First-principles data

La3NbO7 [Cmcm, orthorhombic], Ca incorporated on the La sublattice (4-fold site), 16.7% Ca doping / AM05 / net spin moment of the cell 0.998 μB / largest spin moment on one atom 0.113 μB
uranium monoarsenide (UAs) [Fm-3m, cubic], neutral vacancy on the U sublattice, simulation box of 32 atoms / PBEsol (remark: doubtful) / net spin moment of the cell 32.14 μB
rhombohedral scandium(III) fluoride [R-3c, rhombohedral], neutral H interstitial, simulation box of 32 atoms / AM05 / net spin moment of the cell 1 μB / largest spin moment on one atom 0.370 μB
InAl3P3As [R3m, rhombohedral], neutral vacancy on the In sublattice, simulation box of 32 atoms / PBEsol+D3(BJ) (remark: doubtful: the moment doesn't fit the electron count, so bands are partly filled on this k-mesh) / net spin moment of the cell 0.778 μB / largest spin moment on one atom 0.212 μB